Formula, Space group, System, Functional, "(ρ₀λ)_a, constant mean free path [×10⁻¹⁶ Ω m²]", "Resistivity–mean free path product for transport along c, constant-λ approximation [×10⁻¹⁶ Ω m²]", "Resistivity times electron mean free path (same λ for all states, from the directional mean of the conductivity) [×10⁻¹⁶ Ω m²]"
CaRh2Si2, I4/mmm, structure optimized with r2SCAN, DFT-r2SCAN, 18.9, 13.2, 16.5